{"formula": "wurtzite GaN", "case": "fluorine in an interstitial position neighboring the gallium vacancy, charge -1, spin 1/2, about C1 symmetry, nucleus: N with 4 Ga at 1.94 to 1.96 Å, 2.92 Å from the atom with the most spin", "xc": "r2SCAN on HSE06 geometries", "quadrupole coupling eQVzz/h of ¹⁴N [MHz]": -0.12, "net spin on the atom (in its Voronoi cell) [electrons]": 0.039}
{"formula": "gas-phase oxidative addition of H2O to Rh(acac) giving RhH(acac)(OH)", "case": "acac: acetylacetonate", "xc": "ωB97X-D3(BJ)", "remark": "a ground state's spin is unsure", "reaction entropy at 298 K and 1 bar [J/(mol K)]": -156.7, "zero-point contribution to the reaction enthalpy [kJ/mol]": 4.5}
{"formula": "amorphous SiO2 surface with an OH density of 4.1 nm⁻²", "case": "bis(tert-butylimido)bis(dimethylamido)molybdenum adsorbed on a full inhibitor layer of bis(dimethylamino)dimethylsilane (bound by SiMe2(NMe2)2 + H* → SiC4H12N* + C2H7N; 2.1 per nm²), less one molecule per cell,, 1.45 nm² cell, gas at 10 Pa", "xc": "transition-state theory on ωB97M-V//r2SCAN+rVV10", "remark": "not checked against measurements; one patch of a glass that a learned potential made; the reference layer relaxed to a lower form; the slab has a lower form; with estimated vibrations", "log10 of the equilibrium fractional coverage by the intact molecule, ignoring reactions (250 °C)": -7.1}
{"formula": "bare C54-TiSi2(001)", "case": "surface Si atom (bonded to 4 Ti, and to Ge of the adsorbate; 0.1 Å above the adsorbate-free surface's top heavy atom) beside reacted GeH4 (split into GeH3 (on Si and Ti) and H (on Si and Ti)), coverage 0.64 per nm²", "xc": "r2SCAN on r2SCAN+rVV10 geometries", "remark": "the thin slab distorts; the surface is metastable, as it has a lower form; other products may be lower", "Bader charge of Si (ground state) [e]": -0.37, "Bader charge of Si (with the core hole, counting its charge) [e]": -0.93}
{"formula": "bare Ru(0001) slab", "case": "trichloro(cyclopentadienyl)hafnium adsorbed on a full inhibitor layer of butanethiol (bound by BuSH → C4H9S* + ½ H2; 5.7 per nm²), 1.57 nm² cell", "xc": "rev-vdW-DF2//r2SCAN+rVV10", "remark": "not checked against measurements", "molecular adsorption energy (negative if bound) [eV]": -0.44}
{"formula": "Si(001)-2x1 with a chemisorbed Cl layer", "case": "band of the Ge-Cl stretch of Cl bonded to Ge (one mode per cell) at the reacting site before the step H(g) + Cl* → HCl(g) (at a surface Ge atom next to Si), 2.4 nm² cell", "xc": "r2SCAN+rVV10", "mean length of the stretching bonds [Å]": 2.167, "Cartesian force constant between the bond's two atoms (along the bond) [eV/Å²]": 12.6}
{"formula": "otherwise H-terminated 4H-SiC(000-1) with bilayer steps", "case": "reaction CH3* + H* → CH2* + H2(g) (elimination from an adsorbed fragment; the group's H leaves with the other site's H, and its C atom bonds to that site) at two neighbouring atoms of a step's edge (Si-CH3 and Si-H), 2.62 nm² cell", "xc": "r2SCAN+rVV10", "Bader charge of the reacting Si atom at the transition state [e]": 2.76, "Bader charge of the reacting C atom at the transition state [e]": -1.16}
{"formula": "individual Ru adatom at the Cu(111) B-step with triangular microfacets", "xc": "transition-state theory on PBEsol with r2SCAN+rVV10's prefactor", "remark": "the same calculation in r2SCAN+rVV10 missed its lab check on barriers; the adatom is metastable, as it's lower once it enters or rearranges the surface", "rate per path of hopping along the step's foot (25 °C) [s⁻¹]": 51000, "rate per path of hopping along the step's foot (100 °C) [s⁻¹]": 1.8e+06, "rate per path of hopping along the step's foot (250 °C) [s⁻¹]": 1e+08, "rate per path of hopping along the step's foot (400 °C) [s⁻¹]": 9.8e+08}
{"formula": "amorphous 1:3:6 indium-gallium-zinc oxide", "case": "Ga atom (bonded to 4 O at 1.83 to 1.88 Å), defect-free, quenched sample 3", "xc": "LAK on r2SCAN geometries", "remark": "such values missed their lab check; a learned potential made the glass", "quadrupole coupling C_Q of ⁷¹Ga [MHz]": 9.1}
{"formula": "β-Si3N4(0001) with 6.0 NH2 and 6.0 NH per nm²", "case": "band of the N-H stretch of hydrogen-bonded NH bonded to two Si (the lower in wavenumber of 2 such; one mode per cell) at the reacting site after the step N-H* + SiMe3Cl → N-SiMe2Cl* + CH4, 1.5 nm² cell", "xc": "HSE06-D3(BJ)", "remark": "such values missed their lab check in r2SCAN+rVV10; the product may have lower forms", "harmonic wavenumber [cm-1]": 3215}
{"formula": "graphite (0001) substrate", "case": "one impact of a neutral 14 eV Ar atom, incident at 45° from the normal, on a line that passes 1.42 Å from C at the top and 0.43 Å from C at the top, slab at 0 K", "xc": "r2SCAN molecular dynamics", "remark": "not checked against measurements; one trajectory, not a mean", "kinetic energy of the reflected Ar [eV]": 6.04, "share of its energy that the reflected Ar keeps [%]": 43.1, "exit angle of the reflected Ar (from the normal) [degrees]": 59, "scattering angle of the reflected Ar (from its incident direction) [degrees]": 76}
{"formula": "an isolated pair of neutral Ru and Ag atoms", "case": "lowest electronic state found, relative to the separate atoms", "xc": "scalar-relativistic Hartree-Fock", "remark": "not checked against measurements", "interaction energy (1.4 Å apart) [eV]": 40.36, "interaction energy (1.5 Å apart) [eV]": 27.86, "interaction energy (1.6 Å apart) [eV]": 19.39, "interaction energy (1.8 Å apart) [eV]": 8.894, "interaction energy (2 Å apart) [eV]": 3.776, "interaction energy (2.2 Å apart) [eV]": 1.370}
{"formula": "Hf2Ga", "sg": "I4/mcm", "case": "r2SCAN structure", "xc": "r2SCAN", "product ρλ of resistivity and mean free path (constant mean free path, along a) [×10⁻¹⁶ Ω m²]": 15.3, "product ρλ of resistivity and mean free path (constant mean free path, along c) [×10⁻¹⁶ Ω m²]": 8.22, "product ρλ of resistivity and mean free path (constant mean free path, from the conductivity's mean over directions) [×10⁻¹⁶ Ω m²]": 11.9}
{"formula": "amorphous 4:2:3 indium-gallium-zinc oxide", "case": "Zn atom (bonded to 4 O; 2.45 Å from the defect) at interstitial H (charge -1; as H on metal; nearest metals Zn at 1.7 Å, In at 2.0 Å, Zn at 2.4 Å, Ga at 3.2 Å and In at 3.2 Å)", "xc": "LAK on r2SCAN geometries", "remark": "such values missed their lab check; a learned potential made the glass; usually not the lowest form at this charge", "quadrupole coupling C_Q of ⁶⁷Zn [MHz]": 25.0}
{"formula": "Cl dopant at the O site of amorphous In-Zn-O with cation ratio In:Zn = 1:1", "case": "at an O site originally bonded to Zn at 1.96 Å, In at 2.09 Å, In at 2.14 Å, Zn at 2.22 Å, Fermi level at the conduction band minimum, against ½Cl2 and ½O2", "xc": "HSE06", "remark": "a learned potential made the glass; not checked against measurements; one site in one model; includes a lasting rearrangement of the glass", "formation energy (charge -1) [eV]": 3.20}
{"formula": "gas-phase reaction AsF3 + NH3 → AsF2(NH2) + HF", "xc": "PBE0-D3(BJ)", "magnitude of the transition state's imaginary frequency [cm-1]": 649, "N-H distance in the transition state (breaking bond) [Å]": 1.182, "As-F distance in the transition state (breaking bond) [Å]": 2.246, "F-H distance in the transition state (forming bond) [Å]": 1.245, "As-N distance in the transition state (forming bond) [Å]": 1.947}